NaNbO3 (space group Pmc21, orthorhombic), neutral missing O atom (site 2 of 4), 40-atom supercell by HSE06 (remark: doubtful) → total spin moment per cell 0.000 μB
GaAl2As3 (space group Pm, monoclinic), neutral Al-on-As antisite defect (site 6 of 6), 24-atom supercell by PBEsol (remark: doubtful) → total spin moment per cell 0.132 μB, maximum local spin moment 0.013 μB
LiCoC4O4 (space group P-43m, cubic), substitutional B on the C site, x_B = 6.25% by PBEsol → total spin moment per cell 1.001 μB, maximum local spin moment 0.406 μB
Mn4BeSn7 (space group Imm2, orthorhombic), large pair separation by PBEsol (remark: doubtful) → total spin moment per cell 16.75 μB
Li2MgSi (space group F-43m), neutral Mg vacancy, 64-atom cell by r2SCAN0 (remark: doubtful) → total spin moment per cell 4 μB
OsCd2C6N6 (space group P-31m, trigonal), neutral missing Cd atom, 30-atom supercell by SCAN+rVV10 → total spin moment per cell 1.998 μB, maximum local spin moment 0.567 μB
ZnTe (space group F-43m), Co substituting for Zn, 1 in 27 by r2SCAN0 → total spin moment per cell 3 μB, maximum local spin moment 2.570 μB
ZnMoO4 (space group P21/c, monoclinic), substitutional vanadium on the Mo site, sublattice concentration 1/4 by PBEsol+U → total spin moment per cell 1 μB, maximum local spin moment 0.228 μB
CoS2Cl2 (space group C2/m, monoclinic), substitutional P on the S site (3-fold site), sublattice concentration 1/12 by vdW-DF2 → total spin moment per cell 1 μB, maximum local spin moment 0.250 μB
CuSiO3 (space group Pmma, orthorhombic), substitutional Al on the Si site, x_Al = 25% by r2SCAN+rVV10 (remark: not the ground state) → total spin moment per cell 3 μB, maximum local spin moment 0.568 μB
InAl3P2As2 (space group P3m1), S substituting for P (next to 1 Al and 3 In), 1 in 18 by DD-r2SCANH (remark: doubtful) → total spin moment per cell 1 μB
CaTiP2O8 (space group C2/m), neutral P vacancy, 36-atom cell by PBEsol → total spin moment per cell 1 μB, maximum local spin moment 0.282 μB